| compound | symmetry | case | theory | remark | result |
|---|---|---|---|---|---|
| bare W(110) | - | surface W atom (bonded to H and 10 W, and to C of the adsorbate; level with the adsorbate-free surface's top heavy atom; one of 4 alike) beside the adsorbed product of the step ZnEt* → Zn* + Et* (earlier: ZnEt2 dissociates at its bond to Et), coverage 0.88 per nm² | r²SCAN on r²SCAN+rVV10 geometries | the product may have lower forms | ground-state partial charge on W from Bader analysis 0.11 e; final-state partial charge on W from Bader analysis, including the charge of the core hole -0.46 e; peak-to-peak variation of the initial-state tungsten 4f7/2 shift among like atoms 0.10 eV |
| OsAl | Pm-3m | W on Os's site | DFT (r2SCAN) | - | q<sub>Bader</sub>(W) -0.22 e; W magnetic moment 0 μB; V<sub>rel</sub> 4.4 Å³; shortest tungsten-osmium distance 2.58 Å; shortest tungsten-aluminum distance 2.67 Å |
| zinc-blende AsGa | - | W on the Ga site (W<sub>Ga</sub>), charge -1, atom: W with 4 As at 2.42 to 2.43 Å, part of the defect | DFT (r2SCAN) | - | ground-state q<sub>Bader</sub>(W) 0.70 e |
| hydroxyl-covered monoclinic HfO<sub>2</sub>(-111) with OH densities of 2.3 nm⁻² (terminal) and 2.3 nm⁻² (bridging) | - | W atom (bonded to 4 N, and to O of the surface) of intact adsorbed W(NtBu)2(NMe2)2, coverage 0.57 per nm² | r²SCAN on r²SCAN+rVV10 geometries | at best metastable, as a reacted form is lower | ground-state partial charge on W from Bader analysis 2.47 e; final-state partial charge on W from Bader analysis, including the charge of the core hole 2.23 e; ΔN<sub>Bader</sub> of the adsorbate (core-hole state minus ground state, overestimates charge transfer) 0.24 |
| an extra W atom in amorphous SiO2 | - | charge 0, mean over cells' lowest sites | DFT (r2SCAN) | a learned potential made the glass | net atomic charge of W from Bader analysis 1.25 e; total magnetic moment 1.5 μB |
| an extra W atom in organosilicate glass (SiCOH) with CH2 as a quarter of its bridges | - | charge 0, mean over cells | DFT (r2SCAN) | the glass is a bond-switching model; an electronic state is unsure; a saddle is unconfirmed | q<sub>Bader</sub>(W) at the migration saddle 1.26 e; net spin moment at the migration saddle point 2 μB; nearest-neighbor distance of W at the transition state of migration 1.82 Å; E<sub>strain</sub> of the glass (transition state of migration) 8.39 eV |